Computed values

intermetallic ZrTa3Ga2(110) surface (Fmm2), 6.7 Å film
functional: HISS
calculated band-gap energy: 0.00 eV

silver chromium bromide (Ag2CrBr6) (R-3), two-dimensional crystal, 2 layers
functional: optB88-vdW
remark: doubtful
energy of cleavage: 0.36 J/m²

TiRu3O8 (P2/m), neutral Ru vacancy (site 1 of 2), 48-atom cell
functional: HSE06 hybrid DFT
density of states within about 0.4 eV of the Fermi energy: 0.262 states/eV per atom

zeta-Ti4N3(11-20) surface, 7.4 Å film
functional: HSE06 hybrid DFT
density of states within about 0.2 eV of the Fermi energy: 0.300 states/eV per atom